Hf13S24 (P-1)
functional: r²SCAN
Hf–S nearest-neighbor distance: 2.50 Å